Formula, Symmetry, Theory, Result
Tl₂CaS₂, R3̄m, HSE06, HSE06 minimum same-k energy spacing from the lowest conduction band to the next near the conduction band minimum (up to 5 eV) 0.63 eV; larger of the average electron and hole effective masses in HSE06 1.00 m_0
MnFeNi₆, P4/mmm, r²SCAN, bulk modulus B 198 GPa
(101)-oriented Cu₂SiP₂ surface, I4̄2d, r²SCAN, surface energy per unit area 0.70 J/m2
Ti₇N, R3̄, r²SCAN, shear modulus 43 GPa; Young's modulus 116 GPa